DFT results

At the optB88-vdW//rev-vdW-DF2 level, the elementary step H₂(ads) + Cl(ads) → HCl(ads) + H(ads) on Ni/Si-terminated NiSi(111) at a precoverage of 6.9 Cl nm⁻² (1.16 nm² surface supercell) (remark: the same calculation in rev-vdW-DF2 missed its lab check on clean surfaces' barriers; the layer rearranges into a higher form than its reference, and a lower one may exist) shows a barrier height from the separately adsorbed reactants of 1.01 eV and an Ea,rev (from separately adsorbed products) of 0.43 eV. At the HSE06 hybrid DFT level, a Rh-for-Sn substitution in rutile SnO₂ (charge +1, spin 1, about D2h symmetry, nucleus: O with 1 Rh at 1.95 Å and 2 Sn at 2.14 Å, 1.95 Å from the atom with the most spin, mean of 2 alike) (remark: the sign means little, as η is near 1) shows a ¹⁷O CQ of 5.97 MHz and an electric field gradient asymmetry parameter of 0.90. According to r2SCAN meta-GGA, Br migration by the interstitial mechanism in Ta2N (space group P-31m) (at the highest saddle for diffusion in three dimensions, Br next to 5 Ta and 3 N, host Ta displaced off the lattice sites) (remark: rough, from a coarse k-mesh) has a relaxation volume ΔV_rel of 26.9 Å3. According to HSE06 on r2SCAN geometries, an In atom (bonded to 6 O; to 5 O without the defect; 2.84 Å from the defect) at an O vacancy (charge +2; the missing O was bonded to 3 Ga; nearest metals Ga at 1.9 Å, Ga at 2.2 Å, Ga at 2.6 Å, In at 2.8 Å and Ga at 3.1 Å) in indium gallium oxide (amorphous, 1 In per 2 Ga) (remark: such values missed their lab check, which had only other elements; a learned potential made the glass; includes a lasting rearrangement of the glass) has a ¹¹⁵In quadrupole coupling C_Q (eQV_zz/h) of 150 MHz. At the RPBE//rev-vdW-DF2 level, the reaction AlBrI2* → AlI2* + Br* on Al-terminated D023-ZrAl3(110) (remark: this method puts whole depositions too far uphill) shows a reaction energy with each species adsorbed separately of -0.23 eV. According to DFT (PBEsol), La/V co-substituted Pca2₁ HfO₂ (La on 9.38% of cation sites, V on 9.38% of cation sites) (zero external stress, one Hf₂₆La₃V₃O₆₄ SQS supercell, one domain, index 1 for the long axis and 3 for the polar axis, pointing along P relative to fluorite) (remark: not checked against measurements; the polar phase is strongly distorted) has a piezoelectric coefficient d33 of -6.5 pm/V, a piezoelectric coefficient d31 of -48.2 pm/V, a piezoelectric coefficient d32 of -3.7 pm/V, a piezoelectric coefficient d15 of -34.6 pm/V, a piezoelectric coefficient d24 of 11.9 pm/V and a d33,f (clamped film, along c) of -10.27 pm/V. At the r2SCAN ΔSCF level, a C atom (bonded to 5 Ti at 2.00 to 2.17 Å; 2.1 Å from the defect's centre; 2.0 Å into the electrode from the electrode's outer plane) at a Ti vacancy (4.1 Å into the electrode from the electrode's outer plane) in a stack of monoclinic HfO2(001) between Ti3AlC(001) electrodes (remark: atoms' shifts narrowly missed their lab check; one small model of the interface; the stack's own moments are left out) shows a C 1s core-level shift relative to the same atom in the defect-free structure of -0.40 eV. At the RPBE//rev-vdW-DF2 level, the reaction PF3* → PF2* + F* on Al-terminated NiAl(100) (remark: not checked against measurements; an adsorbate has partly split) shows a reaction energy with each species adsorbed separately of -1.75 eV. At the DFT (PBEsol) level, the band of the symmetric Si-C stretch of CH3 bonded to Si (mixed with the symmetric Si-N stretch of NH bonded to two Si; 2 modes per cell) at the reacting site after the step N-H* + SiMe3(NMe2) → N-SiMe2(NMe2)* + CH4 on β-Si₃N₄(0001) surface terminated with 6.0 NH₂ and 6.0 NH per nm² (1.5 nm² supercell) (remark: not checked against measurements; the product may have lower forms; rough, from few k-points) shows an IR band intensity per simulation cell (sum over both field directions parallel to the surface) of 32 km/mol. At the r2SCAN meta-GGA level, a Zn atom (bonded to 5 O; to 6 O without the defect; 2.96 Å from the defect) at an O vacancy with one H 3.3 Å away (charge -1; as H on metal; the missing O was bonded to 2 In and 2 Zn; the metals nearest to the vacant site are In at 1.6 Å, Zn at 1.8 Å, Zn at 2.0 Å, Zn at 2.3 Å and Zn at 3.6 Å) in amorphous In-Ga-Zn oxide (In:Ga:Zn = 5:1:6) (remark: such values missed their lab check; a learned potential made the glass; it may ionize in a larger cell; metals trap two of the electrons, and in HSE06 such forms are almost never as stable as charge +1) shows a ⁶⁷Zn quadrupole coupling constant (C_Q) of 23.8 MHz and a quadrupolar asymmetry parameter ηQ of 0.43. According to DD-RSH-CAM, the Pt interstitial in HfSiO₄ (space group I4₁/amd) (remark: a lower state may be missing; spin-orbit coupling matters here, and is left out; less sure for a partly filled d or f shell; a charge may not be stable; this method missed its lab check) has an E(4+/3+) - E_VBM of 2.31 eV, an E_CBM - E(4+/3+) of 6.58 eV, an E(3+/2+) - E_VBM of 2.54 eV and an E_CBM - E(3+/2+) of 6.36 eV. According to transition-state theory on r2SCAN+rVV10, a single Ag adatom on TiN(111), with a full layer of NH in the places of the next N (remark: this method missed its lab check on barriers; an idealized termination; only a scale, as the barrier is under 3 kT) has a single-path hopping rate in the most favorable direction at 25 °C of 2.2e+11 s⁻¹, a single-path hopping rate in the most favorable direction at 100 °C of 2.7e+11 s⁻¹, a single-path hopping rate in the most favorable direction at 250 °C of 3.5e+11 s⁻¹ and a single-path hopping rate in the most favorable direction at 400 °C of 4e+11 s⁻¹.